DFT results

α-cristobalite SiO2(101) with 4.9 single silanols per nm², band of the O-H stretch of OH bonded to Si (3 modes per cell) at the reacting site after the step Hf-O-H* + ZrCl4 → Hf-O-ZrCl3* + HCl (earlier: HfCl4 binds at O-H and loses Cl as HCl, then H2O replaces the grafted group's Cl with OH, releasing HCl (three times)), 1.6 nm² cell by rev-vdW-DF2 (remark: the product may have lower forms) -> bond length averaged over the stretching bonds 0.976 Å
β-Si3N4(0001) with surface densities of 6.0 nm⁻² for NH2 and 6.0 nm⁻² for NH, band of the N-H stretch of NH bonded to two Si (one mode per cell) at the reacting site before the step N-HfCl3* + NH3 → N-HfCl2(NH2)* + HCl (earlier: HfCl4 binds at N-H and loses Cl as HCl), computational cell 1.5 nm² in area by PBEsol -> bond length averaged over the stretching bonds 1.026 Å
clean Si(001)-2×1, band of the C-Si stretch of SiH bonded to C and two Cl (mixed with the skeletal bend at C bonded to four Si; one mode per cell) at the reacting site after the step SiH2Cl2(g) → SiHCl2* + H* (at the two atoms of one dimer (bare Si and bare C)), 2.4 nm² cell by r²SCAN+rVV10 (remark: the product may have lower forms) -> bond length averaged over the stretching bonds 1.854 Å, longitudinal Cartesian force constant between the bonded atoms 13.5 eV/Å², relative weight of the specified vibration in the band 46 %
hydroxylated monoclinic HfO2(-111) slab carrying 2.3 bridging and 2.3 terminal OH groups per square nanometer, band of the O-H stretch of OH bonded to two Hf (one mode per cell) at the reacting site before the step O-H* + O-HfCl3* → (O)2HfCl2* + HCl (earlier: HfCl4 binds at O-H and loses Cl as HCl), computational cell 1.3 nm² in area by r²SCAN+rVV10 -> bond length averaged over the stretching bonds 0.962 Å, longitudinal Cartesian force constant between the bonded atoms 48.8 eV/Å²
surface-hydroxylated α-Al2O3(0001) with bridge-bonded OH at an areal density of 15.3 nm⁻², band of the Al-O stretch of OH bonded to two Al (mixed with the motion of the slab's own bonds; one mode per cell) at the reacting site before the step O-HfCl3* + H2O → O-HfCl2(OH)* + HCl (earlier: HfCl4 binds at O-H and loses Cl as HCl), computational cell 1.4 nm² in area by PBEsol -> bond length averaged over the stretching bonds 1.812 Å